Calculated properties

Formula  Case  Method  Remark  Result
baddeleyite-type HfO2  Tc-on-Hf substitution, net spin 1 μB at charge +2 and 2 μB at charge +1  HISS  such values missed their lab check  full width at half maximum of the emission band at 0 K for electron capture at charge +2 0.55 eV
4H-CSi  Ta-on-Si substitution, on the quasi-cubic site of Si, net spin 1 μB at charge 0 and 2 μB at charge -1  HSE06 hybrid DFT  such values missed their lab check  free-to-bound emission linewidth at 0 K (hole capture in charge state -1) 0.31 eV
diamond cubic Si  Pt on a lattice site complexed with Zn on a lattice site, net spin 0 μB at charge 0 and 1 μB at charge -1  HSE06 hybrid DFT  such values missed their lab check  free-to-bound emission linewidth at 0 K (hole capture in charge state -1) 0.09 eV
β-N4Si3  Au interstitial defect, net spin 1 μB at charge -2 and 0 μB at charge -3  HISS  one charge is never the lowest (negative U); such values missed their lab check  free-to-bound emission linewidth at 0 K (hole capture in charge state -3) 0.64 eV